DFT results

[MS2] SnS(010) slab (space group Pnma), 4.0 Å slab (remark: doubtful: it includes the strain energy of another functional's geometry): surface energy = 0.30 J/m^2
[DFT (PBE)] orthorhombic MoGe2(001) slab, 8.5 Å slab: surface energy = 2.12 J/m^2